vdW-DF-cx predicts that Ga7P6Sb (R3m) (remark: doubtful: it includes the strain energy of another functional's geometry) has an enthalpy of formation of -0.3 eV per atom.

PET-OMAD-S+D3(BJ) (machine-learned potential) gives In2IBr (C2/m) a wavenumber of the lowest-lying optical phonon at the Brillouin zone centre (negative if imaginary) of 18.77 cm-1.

SG4 predicts that Bi2TeO6 (Cmce) has an orientationally averaged effective hole mass (harmonic average) of 2.698 m_e and a median optical transition energy of 6.478 eV.

DFT-r2SCAN predicts that BaCaSn2O6 (Amm2) (remark: doubtful) has an orientationally averaged effective hole mass (harmonic average) of 1.351 m_e.

GFN1-xTB (tight binding) gives Nb11W (Immm) (at 10 GPa) a cell volume per atom of 17 Å³ per atom.

DFT (LDA) predicts that NbInF3 (Pm-3m) has a DOS within ~0.2 eV of EF of 1.281 states/eV per atom.

DFT-r2SCAN gives W4Ni (I4/m) (-3% biaxial strain in the (001) plane, other dimensions held) a calculated energy band gap of 0.0 eV.

MS2 predicts that auricupride (AuCu3) (+3.6% shear strain between [001] and [110]) has a DOS within ~0.2 eV of EF of 0.277 states/eV per atom, an average Fermi velocity of 8.595 10⁵ m/s, a strain energy of 4.301 meV per atom and a shear stress σs of 3.128 GPa.

DFT-PBEsol predicts that Sc6AlN7 (I4/mmm) (at 4.5 GPa) has a DOS within ~0.4 eV of EF of 0.035 states/eV per atom.

PBEsol+D3(BJ) predicts that Al5PAs3Sb (C2) (C2 order with 50% unlike pairs) has an enthalpy of formation of -0.3 eV per atom.

DFT-r2SCAN gives Zn2Gd (Fd-3m) a magnetic moment of 0.0 μ_B/atom.

DFT-r2SCAN predicts that FePdSe4 (P21/c) has a unit-cell edge length a of 6.010 angstrom, a b of 6.001 angstrom, a length of lattice vector c of 5.964 angstrom, a theoretical density of 7.383 g cm⁻³ and a mean NN distance of 2.414 angstrom.

BEEF-vdW gives Pt4Ni5 (I4/mmm) (-0.8% biaxial strain in the (001) plane) a DOS within ~0.2 eV of EF of 1.540 states/eV per atom, a spin polarization P close to the Fermi level of -55.22 % and a largest atomic spin magnetic moment of 0.732 Bohr magnetons.

DFT-HSE06 gives Cd3SnSi2O8 (C2/m) a cell volume per atom of 14 Å³ per atom.

DFT-r2SCAN predicts that Zn2Al2Te5 (P-3m1) (remark: doubtful: it includes the strain energy of another functional's geometry) has an enthalpy of formation of -0.4 eV per atom.

PBE0 gives α-selenium dioxide (-2.4% uniaxial strain along [100]) a calculated lowest direct bandgap of 5.967 eV and a median optical transition energy of 9.441 eV.

rev-vdW-DF2 predicts that ZrNb5C4 (P3m1) has a calculated energy band gap of 0.0 eV.

PET-OMat-S (machine-learned potential) predicts that TaMoSi (Pnma) has a Hill-averaged shear modulus GH of 100.6 GPa, an isotropic Young's modulus in the Voigt–Reuss–Hill (VRH) scheme of 261.8 GPa, a polycrystalline Poisson's ratio ν (Hill average) of 0.301, a vL (polycrystal) of 5.702 km/s, a transverse acoustic velocity vT in polycrystalline form of 3.040 km/s and a ΘD (elastic) of 405.5 K.

DFT-PBEsol predicts that Mo6SnGe (P4/mmm) has an enthalpy of formation of 0.2 eV per atom.

DFT-HSE06 predicts that Sc2YAlN4 (P4mm) has a theoretical density of 4.657 g cm⁻³, a mean NN distance of 2.122 angstrom, a unit-cell edge length a of 3.218 angstrom, a length of lattice vector c of 9.013 angstrom and a mean distance d_avg of the 6 nearest atoms from the Y site of 2.305 angstrom.

DFT (LDA) gives GeIn4STe6 (P-3m1) (on the lattice of GeBi4STe6) a DOS within ~0.4 eV of EF of 0.414 states/eV per atom.

PET-MAD-S 1.6 (machine-learned potential) predicts that Hf2SiGe (Fm-3m) (at 12 GPa) has a cell volume per atom of 16 Å³ per atom.

DFT-r2SCAN predicts that LiMnIrO6 (P-31m) has a largest atomic spin magnetic moment of 2.660 Bohr magnetons and a configurational energy (P312 ordering taken as zero) of 85.61 meV per atom.

DFT-r2SCAN predicts that KPbTa2O6 (Fm-3m) (-1% uniaxial strain along [110]) has a DOS within ~0.2 eV of EF of 0.239 states/eV per atom, a strain energy of 0.982 meV per atom and an axial stress under uniaxial loading (tensile positive) of -2.216 GPa.

DFT-r2SCAN gives RhNiAl2 (Pmma) an enthalpy of formation of -0.9 eV per atom.

DFT-PBEsol predicts that MgHg3S2Se2 (R3m) has a Hill-averaged shear modulus GH of 14.96 GPa, an isotropic Young's modulus in the Voigt–Reuss–Hill (VRH) scheme of 41.08 GPa, a second-order elastic constant C11 of 79.67 GPa, a second-order elastic constant C12 of 43.99 GPa, a second-order elastic constant C13 of 38.57 GPa and a second-order elastic constant C33 of 83.36 GPa.

DFT-PBEsol predicts that Ti2NbNi3 (Amm2) has an enthalpy of formation of -0.1 eV per atom.

PET-MAD-S 1.6 (machine-learned potential) gives GaBPAs (R3m) a bulk elastic modulus of 104 GPa.

DFT-HSE06 predicts that Li3ClI2 (Imm2) has a cell volume per atom of 28 Å³ per atom.

rev-vdW-DF2 gives Nb3MoSe2Te6 (P3m1) (-1% uniaxial strain along [1-100]) a DOS within ~0.4 eV of EF of 0.688 states/eV per atom, a strain energy of 0.756 meV per atom and an axial stress under uniaxial loading (tensile positive) of -0.818 GPa.

DFT (LDA) predicts that Zr5Te4 (I4/m) (+1.6% biaxial strain in the (001) plane) has a calculated energy band gap of 0.0 eV.

r2SCAN-L predicts that D022 TaPd3 (+2.4% uniaxial strain along [100], other dimensions held) has a calculated energy band gap of 0.0 eV.